formula & case & functional & remark & ⁶⁷Zn quadrupole coupling constant (C_Q) [MHz] \\
\hline
low-density amorphous structure of InGaZnO4 at 4.75 grams per cubic centimetre & Zn atom (bonded to 4 O at 1.91 to 2.12 Å), undefected host, quenched structure no. 6 & r²SCAN with semicore states & such values missed their lab check; a learned potential made the glass; the sign means little, as η is near 1 & 24.9 \\